Simulation summary

Formula & Symmetry & Functional & Remark & Energy of mixing from BaO and MgO in the P63/mmc structure [meV/atom] \\
\hline
barium magnesium oxide (Ba3MgO4) & P63/mmc, no. 194 & PBEsol+D3 & doubtful: it includes the strain energy of another functional's geometry & 327.8 \\
barium magnesium oxide (BaMg7O8) & P-6m2, no. 187 & rigid-ion Morse (force field) & doubtful: the cell and its end members may not have kept one structure & 226.4 \\